crystal; case; theory; remark; Bader charge of H [e]
H_O (one H on an O site) in amorphous In-Ga-Mg oxide with In:Ga:Mg = 1:1:1; charge 0, with H bonded to Ga at 1.60 Å, Ga at 1.96 Å, and 2.79 Å from the nearest O; r²SCAN; a learned potential made the glass; -0.42